Calculated properties

an S vacancy with added N near the interface of amorphous HfO2 on monolayer WS2, 1.5 Å into the monolayer WS2 from interface 1 by HSE06+D3(BJ) (remark: one site in one model; this method missed its lab check) => transition level above valence band of monolayer WS2 (+1/0) 0.04 eV, transition level above valence band of monolayer WS2 (0/-1) 0.61 eV